monoclinic Sr$_2$P$_2$O$_7$ (strontium pyrophosphate) (No. 12) / PBEsol / electron effective mass m*: 0.49 mₑ
Ca2O2Cl3 (C2/m), (010) surface, 6.0 Å film / HSE06 / theoretical VBM–CBM gap: 0.00 eV
hexagonal SnGe(0001) surface (No. 194), 14.1 Å film with H-terminated surfaces / HSE06 / theoretical VBM–CBM gap: 0.41 eV
rhombohedral MgHf$_2$C(11-20) surface (No. 166), 9.8 Å thick layer / r2SCAN+SOC / density of states N(E) averaged over approximately E$_F$ ± 0.2 eV: 0.697 states/eV per atom
cubic TiFeCoGa (No. 216) / r2SCAN / lattice constant a: 5.758 angstrom
monoclinic WMoS$_3$Se (No. 8), neutral vacant molybdenum site (Va$_\text{Mo}$), 36-site supercell / HSE06+D3(BJ) / theoretical width of the largest electronic gap close to E$_F$: 0.639 eV / theoretical energy of the lowest unoccupied state relative to the highest occupied state: 0.278 eV
trigonal Ni$_2$Au$_3$CuSn$_6$(11-20) surface (No. 162), 7.2 Å thick layer / PBEsol / theoretical VBM–CBM gap: 0.00 eV
monoclinic Y$_4$CoAg(100) surface (No. 15), 8.1 Å thick layer / r2SCAN (remark: doubtful: it includes the strain energy of another functional's geometry) / surface energy: 1.09 J m⁻²
monoclinic Bi$_2$TeSe$_2$ (No. 8) / optB86b-vdW / mixing energy relative to Bi$_2$Te$_3$ and Bi$_2$Se$_3$ in the R3m structure: -3.456 meV per atom
cubic Zr$_7$Te (No. 225), tellurium-site chlorine (Cl$_\text{Te}$), 1/4 substitution / LDA (remark: doubtful: it includes the strain energy of another functional's geometry) / energy of substitution: 1.66 eV
monoclinic InGaAlP$_3$ (No. 6), neutral indium on the phosphorus site (In$_\text{P}$) (next to 1 Al, 1 Ga and 2 In), 24-atom cell, μ$_i$ = μ$_i$(pure element) / vdW-DF3-opt1 (remark: doubtful: it includes the strain energy of another functional's geometry) / energy of formation: 2.82 eV
orthorhombic BeHgS$_2$(100) surface (No. 33), 6.4 Å thick layer / PBEsol / theoretical VBM–CBM gap: 1.99 eV